{"compound": "LiNbS₃", "space_group": "R3c", "system": "under biaxial strain of -3% in the (0001) plane", "method": "PBE", "mean electron effective mass [electron masses]": 0.69}